With GGA-PBEsol, we obtain for MgCd3Sn4O8 in P3m1, No. 156 an effective mass of electrons of 0.70 m_0.
With r2SCAN+D3(BJ), we obtain for CsAu3SbCl in P3m1, No. 156 (remark: doubtful: it relaxed to a cell whose proportions differ from the given one's by over 8%) an effective mass of electrons of 0.19 m_0.
With GGA-PBE, we obtain for K2LaLuTe4 in C2/m, No. 12 (remark: doubtful) an effective mass of electrons of 0.50 m_0.
With GGA-PBEsol, we obtain for a two-dimensional crystal of Sb2O2ClBr (+4.8% uniaxial strain in its plane, at right angles to a shortest lattice vector) an effective mass of electrons of 0.28 m_0.
With GGA-PBEsol, we obtain for HfZr2O6 in P-3m1, No. 164 (at 4 GPa) an effective mass of electrons of 0.80 m_0.
Calculations on TaSbO5 in Pm with BLYP yield an effective mass of electrons of 0.45 m_0.
Calculations on YLuSe2F2 in R-3m, No. 166 (+1.6% biaxial strain in the (0001) plane, other dimensions held) with r2SCAN+D3(BJ) yield an effective mass of electrons of 0.53 m_0.
With PBE+D3(BJ), we obtain for InGaS2 in P-3m1, No. 164 an effective mass of electrons of 0.18 m_0.
Calculations on HgZnS2 in Cm, No. 8 (-3% uniaxial strain along [010]) with LDA yield an effective mass of electrons of 0.08 m_0.
Calculations on K2BiAsSnS6 in P3 with r²SCAN yield an effective mass of electrons of 0.61 m_0.
Calculations on KLiTa2O6 in Pmm2, No. 25 (+1.6% uniaxial strain along [010]) with LDA yield an effective mass of electrons of 0.48 m_0.
With GGA-PBE, we obtain for ScIn2GaO6 in R3, No. 146 (+2% uniaxial strain along [1-100], other dimensions held) an effective mass of electrons of 0.28 m_0.
With mBJ, we obtain for Ge2N2O in Cmc21 (+2% biaxial strain in the (001) plane) an effective mass of electrons of 0.35 m_0.
Calculations on MgZnHgTe3 in Imm2, No. 44 (-2% biaxial strain in the (001) plane) with SCAN yield an effective mass of electrons of 0.08 m_0.
With r²SCAN, we obtain for BaAl2HfO6 in P4/mmm, No. 123 an effective mass of electrons of 0.58 m_0.
With GGA-PBE, we obtain for Li2TaNbO6 in R-3, No. 148 (+2.4% biaxial strain in the (0001) plane) an effective mass of electrons of 0.60 m_0.